First-principles data

Au2TaV2 [#139]
functional: DFT-r2SCAN
ρλ along the worst axis: 26.4 ×10⁻¹⁶ Ω m²

SiW2 [#70]
functional: DFT-r2SCAN
ρλ along the worst axis: 26.3 ×10⁻¹⁶ Ω m²

Ga2Ir2LaY [#164]
functional: DFT-r2SCAN
ρλ along the worst axis: 20.9 ×10⁻¹⁶ Ω m²

Ca2Pd5Zn5 [#47]
functional: DFT-r2SCAN
ρλ along the worst axis: 25.9 ×10⁻¹⁶ Ω m²

AcOsSi2 [#11]
functional: DFT-r2SCAN
ρλ along the worst axis: 28.1 ×10⁻¹⁶ Ω m²

In5Pt3Y2 [#36]
functional: DFT-r2SCAN
ρλ along the worst axis: 75.3 ×10⁻¹⁶ Ω m²

AlFe3Zr2 [#166]
functional: DFT-r2SCAN
ρλ along the worst axis: 18.8 ×10⁻¹⁶ Ω m²

Ir2PdAl8 [Immm]
functional: DFT-r2SCAN
ρλ along the worst axis: 28.4 ×10⁻¹⁶ Ω m²

La2RhGe [P21/m]
functional: DFT-r2SCAN
ρλ along the worst axis: 59.9 ×10⁻¹⁶ Ω m²

AlCaFe2 [#51]
functional: DFT-r2SCAN
ρλ along the worst axis: 27.8 ×10⁻¹⁶ Ω m²
current spin polarization: 61 %

HfSZr [#12]
functional: DFT-r2SCAN
ρλ along the worst axis: 36.1 ×10⁻¹⁶ Ω m²

AuLa2Pt [#26]
functional: DFT-r2SCAN
ρλ along the worst axis: 23.8 ×10⁻¹⁶ Ω m²

Au4InBi2Sb [I4/mmm]
functional: r2SCAN+rVV10
ρλ along the worst axis: 9.60 ×10⁻¹⁶ Ω m²

YTa2Ga2 [I4/mmm]
functional: DFT-r2SCAN
ρλ along the worst axis: 12.0 ×10⁻¹⁶ Ω m²

MnRhTi4 [#123]
functional: DFT-r2SCAN
ρλ along the worst axis: 89.9 ×10⁻¹⁶ Ω m²

Ti4FeCu [P4/mmm]
functional: DFT-r2SCAN
ρλ along the worst axis: 36.4 ×10⁻¹⁶ Ω m²

Mn3Nb2Zr [#123]
functional: DFT-r2SCAN
ρλ along the worst axis: 32.0 ×10⁻¹⁶ Ω m²
current spin polarization: 3 %

C3Zr4 [#12]
functional: DFT-r2SCAN
ρλ along the worst axis: 29.0 ×10⁻¹⁶ Ω m²

Bi2In8Ir [#2]
functional: DFT-r2SCAN
ρλ along the worst axis: 29.9 ×10⁻¹⁶ Ω m²

IrTa4 [#87]
functional: DFT-r2SCAN
ρλ along the worst axis: 12.6 ×10⁻¹⁶ Ω m²

Cu10SrY [#47]
functional: DFT-r2SCAN
ρλ along the worst axis: 19.1 ×10⁻¹⁶ Ω m²

Sr3CaPt [C2/c]
functional: r2SCAN+rVV10
ρλ along the worst axis: 46.0 ×10⁻¹⁶ Ω m²

NbNi4Al5 [P4/mmm]
functional: DFT-r2SCAN
ρλ along the worst axis: 19.9 ×10⁻¹⁶ Ω m²

Ba3Sr2Au4Zn2 [P-3m1]
functional: r2SCAN+rVV10
ρλ along the worst axis: 37.7 ×10⁻¹⁶ Ω m²

MgMnS4Ti [#74]
functional: DFT-r2SCAN
ρλ along the worst axis: 142 ×10⁻¹⁶ Ω m²
current spin polarization: 100 %

In3PdSc4 [#123]
functional: DFT-r2SCAN
ρλ along the worst axis: 25.6 ×10⁻¹⁶ Ω m²

Co2Cu3Ni6 [#166]
functional: DFT-r2SCAN
ρλ along the worst axis: 14.0 ×10⁻¹⁶ Ω m²
current spin polarization: 36 %

AlGa6Mg [#123]
functional: DFT-r2SCAN
ρλ along the worst axis: 12.1 ×10⁻¹⁶ Ω m²

AuFe2Pd9 [#123]
functional: DFT-r2SCAN
ρλ along the worst axis: 17.2 ×10⁻¹⁶ Ω m²
current spin polarization: 40 %

AlAu3Y4 [#25]
functional: DFT-r2SCAN
ρλ along the worst axis: 54.6 ×10⁻¹⁶ Ω m²

EuGdSe2 [#166]
functional: r2SCAN+rVV10
ρλ along the worst axis: 26.6 ×10⁻¹⁶ Ω m²
current spin polarization: 17 %

IrMnZr2 [#123]
functional: DFT-r2SCAN
ρλ along the worst axis: 105 ×10⁻¹⁶ Ω m²